formula; symmetry; theory; incompressibility [GPa]
Ca2Sn2Zn; C2/m, No. 12; r2SCAN; 46
B2Ir2Mg; Fddd, No. 70; r2SCAN; 187